DFT results

Task: estimate the HISS+SOC result for Rb4KAgTe2H2 (space group I4/mmm, #139).
Answer: calculated E_gap 1.66 eV